Simulation summary

formula  case  method  remark  Rh-C distance in the transition state (breaking bond) [Å]  magnitude of the transition state's imaginary frequency (rigid slab) [cm-1]  net Bader charge on the adsorbate in the transition state [e]  zero-point correction to the forward barrier [eV]
elementary step Rh(CH₂CHCH₂)(CO)₂* → Rh(CO)₂* + CH₂CHCH₂* on Rh(211) in the presence of 1.9 preadsorbed CH₂CHCH₂ per nm²  1.07 nm² surface supercell  rev-vdW-DF2  the layer rearranges into a higher form than its reference, and a lower one may exist  2.17  70  -0.53  -0.03